Cs2CaCd2Se4 in C2/m, no. 12, -1% (010) biaxial strain by r2SCAN meta-GGA (remark: without LO-TO splitting) → highest optical phonon frequency at Γ 214 1/cm
In2Ga2AlP5 in Imm2, no. 44 by DFT (PBEsol) (remark: without LO-TO splitting) → highest optical phonon frequency at Γ 425 1/cm